1. FrRb2Au3 (P4/mmm): r2SCAN + SOC VB spin splitting 0.00 meV, coefficient α of the SOC-induced valence-band spin splitting 0.00 eV Å, SOC-induced conduction-band spin splitting 0.00 meV, conduction-band spin-splitting constant α 0.00 eV Å
2. CsNa2PS4 (I-42m): r2SCAN + SOC VB spin splitting 0.00 meV, coefficient α of the SOC-induced valence-band spin splitting 0.08 eV Å, SOC-induced conduction-band spin splitting 0.00 meV
3. RbSi₃As₃ (Pbam): r2SCAN + SOC VB spin splitting 0.00 meV, coefficient α of the SOC-induced valence-band spin splitting 0.00 eV Å, SOC-induced conduction-band spin splitting 0.00 meV, conduction-band spin-splitting constant α 0.00 eV Å
4. CsK2CdH5 (I4/mcm): r2SCAN + SOC VB spin splitting 0.00 meV, coefficient α of the SOC-induced valence-band spin splitting 0.00 eV Å, SOC-induced conduction-band spin splitting 0.00 meV, conduction-band spin-splitting constant α 0.00 eV Å
5. Cs₅AgBi₂ (R3̄m): r2SCAN + SOC VB spin splitting 0.00 meV, coefficient α of the SOC-induced valence-band spin splitting 0.00 eV Å, SOC-induced conduction-band spin splitting 0.00 meV, conduction-band spin-splitting constant α 0.00 eV Å
6. C₁₀H₂₃NO₄ (P1̄): r2SCAN + SOC VB spin splitting 0.00 meV, coefficient α of the SOC-induced valence-band spin splitting 0.00 eV Å, SOC-induced conduction-band spin splitting 0.00 meV, conduction-band spin-splitting constant α 0.00 eV Å
7. TlInGa2I4 (P2/m): r2SCAN + SOC VB spin splitting 0.00 meV, coefficient α of the SOC-induced valence-band spin splitting 0.00 eV Å, SOC-induced conduction-band spin splitting 0.00 meV, conduction-band spin-splitting constant α 0.00 eV Å
8. C₆H₁₆Cl₄N₂Pb (P2₁/c): r2SCAN + SOC VB spin splitting 0.00 meV, coefficient α of the SOC-induced valence-band spin splitting 0.00 eV Å, SOC-induced conduction-band spin splitting 0.00 meV, conduction-band spin-splitting constant α 0.00 eV Å
9. BaCu2TiS4 (I222): r2SCAN + SOC VB spin splitting 0.00 meV, coefficient α of the SOC-induced valence-band spin splitting 0.10 eV Å, SOC-induced conduction-band spin splitting 0.00 meV
10. KCeAuSe₃ (Cmcm): r2SCAN + SOC VB spin splitting 0.00 meV, coefficient α of the SOC-induced valence-band spin splitting 0.00 eV Å, SOC-induced conduction-band spin splitting 0.00 meV, conduction-band spin-splitting constant α 0.00 eV Å
11. C5H4CuN3O (Pnma): r2SCAN + SOC VB spin splitting 0.00 meV, coefficient α of the SOC-induced valence-band spin splitting 0.00 eV Å, SOC-induced conduction-band spin splitting 0.00 meV, conduction-band spin-splitting constant α 0.00 eV Å
12. CsLa₂Ag₃S₅ (Cmcm): r2SCAN + SOC VB spin splitting 0.00 meV, coefficient α of the SOC-induced valence-band spin splitting 0.00 eV Å, SOC-induced conduction-band spin splitting 0.00 meV, conduction-band spin-splitting constant α 0.00 eV Å
13. Ba₆Hf₅S₁₆ (I4/mmm): r2SCAN + SOC VB spin splitting 0.00 meV, coefficient α of the SOC-induced valence-band spin splitting 0.00 eV Å, SOC-induced conduction-band spin splitting 0.00 meV, conduction-band spin-splitting constant α 0.00 eV Å
14. Cs₂NaInBi₂ (Ibam): r2SCAN + SOC VB spin splitting 0.00 meV, coefficient α of the SOC-induced valence-band spin splitting 0.00 eV Å, SOC-induced conduction-band spin splitting 0.00 meV, conduction-band spin-splitting constant α 0.00 eV Å
15. C₂₀S₂F₁₄ (C2/m): r2SCAN + SOC VB spin splitting 0.00 meV, coefficient α of the SOC-induced valence-band spin splitting 0.00 eV Å, SOC-induced conduction-band spin splitting 0.00 meV, conduction-band spin-splitting constant α 0.00 eV Å
16. Ti₂Se₉ (P1̄): r2SCAN + SOC VB spin splitting 0.00 meV, coefficient α of the SOC-induced valence-band spin splitting 0.00 eV Å, SOC-induced conduction-band spin splitting 0.00 meV, conduction-band spin-splitting constant α 0.00 eV Å
17. KLi₆BiO₆ (R3̄m): r2SCAN + SOC VB spin splitting 0.00 meV, coefficient α of the SOC-induced valence-band spin splitting 0.00 eV Å, SOC-induced conduction-band spin splitting 0.00 meV, conduction-band spin-splitting constant α 0.00 eV Å
18. C₆H₉N₇O₃ (P1̄): r2SCAN + SOC VB spin splitting 0.00 meV, coefficient α of the SOC-induced valence-band spin splitting 0.00 eV Å, SOC-induced conduction-band spin splitting 0.00 meV, conduction-band spin-splitting constant α 0.00 eV Å
19. BaAl2P2 (P21/m): r2SCAN + SOC VB spin splitting 0.00 meV, coefficient α of the SOC-induced valence-band spin splitting 0.00 eV Å, SOC-induced conduction-band spin splitting 0.00 meV, conduction-band spin-splitting constant α 0.00 eV Å
20. Cs₂CaAt₂Cl₂ (I4/mmm): r2SCAN + SOC VB spin splitting 0.00 meV, coefficient α of the SOC-induced valence-band spin splitting 0.00 eV Å, SOC-induced conduction-band spin splitting 0.00 meV, conduction-band spin-splitting constant α 0.00 eV Å
21. LiMgRhF₆ (P4₂nm): r2SCAN + SOC VB spin splitting 0.00 meV, SOC-induced conduction-band spin splitting 0.00 meV
22. AgIBr4 (C2/c): r2SCAN + SOC VB spin splitting 0.00 meV, coefficient α of the SOC-induced valence-band spin splitting 0.00 eV Å, SOC-induced conduction-band spin splitting 0.00 meV, conduction-band spin-splitting constant α 0.00 eV Å
23. HgCd2Te3 (Cmc21): r2SCAN + SOC VB spin splitting 0.00 meV, SOC-induced conduction-band spin splitting 0.00 meV, conduction-band spin-splitting constant α 0.36 eV Å
24. C₁₀H₁₀AuClN₂S₂ (C2/c): r2SCAN + SOC VB spin splitting 0.00 meV, coefficient α of the SOC-induced valence-band spin splitting 0.00 eV Å, SOC-induced conduction-band spin splitting 0.00 meV, conduction-band spin-splitting constant α 0.00 eV Å